{"compound": "divanadium nitride (V2N)", "space_group": "P-31m, trigonal", "system": "vacancy-mediated migration of Ge, on V's site, paired with a vacancy of V, rich limits set by the pure elements or spontaneous vacancies, ignoring other compounds", "method": "RPBE on r2SCAN geometries", "remark": "the same calculation in r2SCAN missed its lab check; diffusion in real samples may be far faster", "activation energy of diffusion with equilibrium vacancies (V-rich) [eV]": 4.62, "activation energy of diffusion with equilibrium vacancies (N-rich) [eV]": 3.35}
{"compound": "Si on C's site near the interface of nitrided SiO2 on the polar faces of 4H-SiC", "system": "0.7 Å into the 4H-SiC from interface 1, the Si face, (0001), of 4H-SiC against nitrided SiO2, at a site bonded to 4 Si", "method": "hybrid DFT (HSE06)", "remark": "one site in one model; one charge is only metastable; includes a wider rearrangement of the stack; its rebonding leaves an atom further out short of a bond; this method missed its lab check", "transition level above valence band of 4H-SiC (+3/+2) [eV]": -0.64, "transition level below conduction band of 4H-SiC (+3/+2) [eV]": 3.78, "transition level above valence band of amorphous SiO2 (+3/+2) [eV]": 1.91, "transition level below conduction band of amorphous SiO2 (+3/+2) [eV]": 5.56}
{"compound": "a-In-Zn-O (cation ratio In:Zn = 2:1)", "system": "H atom (neighbours In at 1.77 Å (which has 4 O), In at 2.41 Å (3 O); nearest O at 2.43 and 2.69 Å) at an O vacancy with one H 2.8 Å away (charge -1; as H on metal; the missing O was bonded to 3 In; the metals nearest to the vacant site are In at 1.4 Å, Zn at 2.0 Å, Zn at 2.4 Å, In at 2.5 Å and Zn at 3.2 Å)", "method": "LAK on r2SCAN geometries", "remark": "such values missed their lab check, which had only other elements; a learned potential made the glass; the structure isn't a minimum in HSE06; it may ionize in a larger cell; metals trap two of the electrons, and in HSE06 such forms are almost never as stable as charge +1", "quadrupole coupling C_Q of ²H [MHz]": 0.051, "field-gradient asymmetry η": 0.20}
{"compound": "clean (110) surface of molybdenum", "system": "band of the antisymmetric C-H stretch of CH3 bonded to C (the highest in wavenumber of 3 such; one mode per cell) at the reacting site after the step ZnEt2 → ZnEt* + Et*, 1.1 nm² cell", "method": "DFT-PBEsol", "remark": "the product may have lower forms", "mean length of the stretching bonds [Å]": 1.101}
{"compound": "amorphous multicomponent oxide with In, Ga and Zn cations in a mole ratio of 3:2:1", "system": "11 O atoms (those within 4 Å of the defect) at interstitial H (charge -1; as H on metal; nearest metals In at 1.8 Å, In at 2.2 Å, Ga at 3.0 Å, Zn at 3.6 Å and In at 3.7 Å)", "method": "DFT (r2SCAN)", "remark": "not checked against measurements; a learned potential made the glass; usually not the lowest form at this charge; includes a lasting rearrangement of the glass; without the cell's charged background, about 0.2 eV higher per unit of positive charge", "mean initial-state O 1s binding-energy shift (relative to the same atoms without the defect) [eV]": 0.05}
{"compound": "amorphous multicomponent oxide with In, Ga and Zn cations in a mole ratio of 5:1:6", "system": "In atom (bonded to 6 O at 2.05 to 2.40 Å), defect-free, quenched sample 6", "method": "LAK on r2SCAN geometries", "remark": "such values missed their lab check, which had only other elements; a learned potential made the glass", "quadrupole coupling C_Q of ¹¹⁵In [MHz]": -328}
{"compound": "indium phosphide (InP)", "system": "S replacing P complexed with Be replacing In, charge 0, C3v symmetry, local vibrational mode: the highest of 6, 2-fold degenerate", "method": "HSE06 at r2SCAN's lattice", "harmonic wavenumber (64-site cell, one k-point) [cm-1]": 485}
{"compound": "gallium nitride (GaN)", "system": "P replacing N complexed with P replacing N, charge +1, spin 1/2, about Cs symmetry, nucleus: Ga with 2 N at 1.87 Å and 2 P at 2.23 Å, 2.23 Å from the atom with the most spin", "method": "hybrid DFT (HSE06)", "remark": "this charge is never the stable one; the isotropic part lacks core polarization", "principal ⁶⁹Ga hyperfine value (smallest in size) [MHz]": -18.4, "principal ⁶⁹Ga hyperfine value (middle in size) [MHz]": -97.8, "principal ⁶⁹Ga hyperfine value (largest in size) [MHz]": -102}
{"compound": "TiN(111), with a full layer of O in the places of the next N", "system": "one impact of a neutral 25 eV Ar atom, incident along the normal, on a line that passes 0.46 Å from O 0.9 Å above the top and 1.34 Å from Ti at the top, slab at 0 K, depths below the host's highest atom, negative above it", "method": "r2SCAN molecular dynamics", "remark": "one trajectory, not a mean", "gain in potential energy (at 68.5 fs) [eV]": 16.98, "gain in potential energy (at 93.5 fs) [eV]": 14.50, "gain in potential energy (at 113.1 fs) [eV]": 13.70, "gain in potential energy (at 132.7 fs) [eV]": 9.10, "gain in potential energy (at 151 fs) [eV]": 10.01, "gain in potential energy (at 169.3 fs) [eV]": 9.32}
{"compound": "bare zinc-blende ZnS(110)", "system": "Cl atom (in Cl3Si; bonded to Si, and to Zn of the surface) of reacted SiCl4 (split into Cl3Si (on S and Zn) and Cl (on Zn)), coverage 0.82 per nm²", "method": "HSE06 ΔSCF on r2SCAN+rVV10 geometries", "remark": "not checked against measurements; other products may be lower", "core-level Cl 2p3/2 binding-energy shift (relative to Cl bonded to Si in gaseous SiCl4) [eV]": -1.50}
{"compound": "regular Si-Si bond with added OH near the interface of Si4O5N2 on Si(001)", "system": "1.0 Å into the Si from interface 1", "method": "HISS", "remark": "one site in one model; a metastable level in HSE06; a lower structure may be missing; its rebonding leaves an atom further out short of a bond; the defect moves or rebonds away from this site; the same calculation in HSE06 missed its lab check", "transition level above valence band of Si (0/-1) [eV]": 0.53}
{"compound": "a-HfO2", "system": "one triplet O2 molecule, at one cell's lowest site, centred 2.48 Å from the nearest atom of the undisturbed glass, closest contact O to Hf 2.45 Å", "method": "PBE0-D3(BJ) on r2SCAN+rVV10 geometries", "remark": "not checked against measurements; a learned potential made the glass; the search can miss sites where the gas takes an electron or reacts", "solution energy (from the free gas, negative if bound) [eV]": 0.67}
{"compound": "a-In-Zn-O (cation ratio In:Zn = 5:1)", "system": "Zn atom (bonded to 3 O; to 4 O without the defect; 1.71 Å from the defect) at an O vacancy (charge 0; the missing O was bonded to 2 In and 1 Zn; nearest metals Zn at 1.7 Å, In at 2.1 Å, In at 2.5 Å, Zn at 2.7 Å and In at 3.0 Å)", "method": "LAK on r2SCAN geometries", "remark": "such values missed their lab check; a learned potential made the glass; it may ionize in a larger cell; the sign means little, as η is near 1", "quadrupole coupling C_Q of ⁶⁷Zn [MHz]": -9.3}
{"compound": "the gas-phase abstraction Rh(MeCp)(chd) + Cl → Rh(cyclo[CH2CHCHCHCHCH])(MeCp) + HCl", "system": "chd: 1,3-cyclohexadiene", "method": "ωB97M-V//ωB97X-D3(BJ)", "remark": "this method missed its lab check on activation energies", "activation enthalpy at 298 K (from separated reactants, doublet path) [kJ/mol]": -68.1}
{"compound": "monoclinic zirconia", "system": "H at an interstitial site complexed with C replacing O, charge +3, on the O site with 3 Zr at 2.05 to 2.16 Å, atom: O with 1 C at 1.46 Å and 3 Zr at 2.17 to 2.30 Å, 1.5 Å from the defect", "method": "PBEsol ΔSCF on r2SCAN geometries", "remark": "such values missed their lab check", "core-level O 1s binding-energy shift (relative to the same site in the perfect crystal) [eV]": 2.39, "core-level O 1s binding-energy shift (relative to the mean over O's sites in the perfect crystal) [eV]": 2.16}
{"compound": "amorphous multicomponent oxide with In, Ga and Zn cations in a mole ratio of 1:2:1", "system": "In atom (bonded to 5 O; 3.29 Å from the defect) at an O vacancy holding one H (charge +1; as H on metal; the missing O was bonded to 1 In and 2 Ga; nearest metals Ga at 1.8 Å, Ga at 2.2 Å, In at 3.3 Å, In at 3.4 Å and Ga at 3.5 Å)", "method": "LAK on r2SCAN geometries", "remark": "such values missed their lab check, which had only other elements; a learned potential made the glass", "quadrupole coupling C_Q of ¹¹⁵In [MHz]": 289}
{"compound": "gallium arsenide (GaAs)", "system": "W replacing Ga, charge +1, spin 1, about Td symmetry, nucleus: As with 4 Ga at 2.45 to 2.46 Å, 4.72 Å from the atom with the most spin, mean of 12 alike", "method": "DD-PBE0 on HSE06 geometries", "remark": "the isotropic part lacks core polarization", "isotropic ⁷⁵As hyperfine coupling a [MHz]": 2.31, "axial ⁷⁵As hyperfine coupling b (A∥ = a + 2b) [MHz]": 0.42}
{"compound": "CuI adsorbed on the Al-terminated (001) face of θ-CuAl2 after copper preadsorption to 21.9 atoms per nm²", "system": "1.46 nm² cell", "method": "RPBE//rev-vdW-DF2", "remark": "the same calculation in rev-vdW-DF2 missed its lab check on clean surfaces; the surface itself rearranges; the layer rearranges into a lower form than its reference; an adsorbed state may be short-lived; it may split as it lands; the layer has a lower arrangement that the search missed; the layer is metastable", "adsorption energy (negative if bound) [eV]": -2.41}
{"compound": "a-In-Ga-O (cation ratio In:Ga = 3:1)", "system": "Ga atom (neighbours O at 1.86, 1.88, 1.90, 2.00 and 2.15 Å; nearest metal Ga at 2.96 Å; 2.19 Å from the defect) at an O vacancy (charge +2; the missing O was bonded to 3 In and 1 Ga; nearest metals In at 2.0 Å, In at 2.0 Å, Ga at 2.2 Å, In at 2.6 Å and Ga at 3.7 Å)", "method": "DFT (r2SCAN)", "remark": "not checked against measurements; a learned potential made the glass; without the cell's charged background, about 0.2 eV higher per unit of positive charge; with the core hole its sign may differ", "initial-state Ga 1s binding-energy shift (relative to its element's mean in the defect-free film) [eV]": 0.11, "initial-state Ga 1s binding-energy shift (relative to the same atom without the defect) [eV]": 0.19}
{"compound": "atomistic model 2 of the all-amorphous SiO2-on-InGaZnO4 stack", "system": "O atom (bonded to 1 N at 1.45 Å, 1 Ga at 1.97 Å and 1 In at 2.13 Å; bonded to the added N; 1.6 Å into the amorphous InGaZnO4 from the interface) at an O vacancy with added N (charge +1; 2.2 Å into the amorphous InGaZnO4 from the interface) in a stack", "method": "r2SCAN ΔSCF on HSE06 geometries", "remark": "atoms' shifts narrowly missed their lab check; one small model of the interface; includes a wider rearrangement of the stack; atoms move off their sites", "core-level O 1s binding-energy shift (relative to the same atom without the defect) [eV]": 0.89}
{"compound": "clean (0001) surface of cobalt", "system": "W atom (bonded to 5 Cl, and to 4 Co of the surface) of intact adsorbed WCl5, coverage 1.19 per nm²", "method": "RPBE ΔSCF on r2SCAN+rVV10 geometries", "remark": "not checked against measurements; about the mean of a spin-split line; less sure for a transition metal in a compound", "core-level W 4f7/2 binding-energy shift (relative to W bonded to 6 F in gaseous WF6, after adding the adsorbate-free surface's work function) [eV]": -8.21}
{"compound": "SiH3Cl adsorbed on Si-terminated MnP-type RhSi(011) (axes b < a < c) precovered with 4.4 PF3 per nm²", "system": "1.58 nm² cell", "method": "r2SCAN+rVV10//rev-vdW-DF2", "remark": "the same calculation in rev-vdW-DF2 missed its lab check on clean surfaces; an adsorbed state may be short-lived; it binds differently on the clean surface", "change in adsorption energy from the clean surface (positive if weaker) [eV]": 0.36}
{"compound": "grain boundary diffusion of Hf along the Σ5 (210)[001] symmetric tilt grain boundary in fcc Rh", "method": "RPBE", "remark": "the same calculation in r2SCAN missed its lab check; may depend on the cell's width", "activation energy including any defect formation (along [001]) [eV]": 2.11, "activation energy in the easiest direction minus the bulk's [eV]": -1.17, "activation energy in the easiest direction minus the bulk's, plus the segregation energy [eV]": -1.63}
{"compound": "otherwise hydrogen-terminated diamond (111)", "system": "reaction Br* + H* → HBr(g) (recombinative desorption) at two neighbouring top atoms (C-Br and C-H), 0.88 nm² cell", "method": "HSE06-D3(BJ)//r2SCAN+rVV10", "remark": "its k-points omit Γ, so the gap may be too wide", "calculated gap of the thin slab with its surface states (before the step) [eV]": 3.76, "highest occupied level of the slab (before the step, relative to vacuum) [eV]": -4.99, "lowest unoccupied level of the slab (before the step, relative to vacuum) [eV]": -1.23}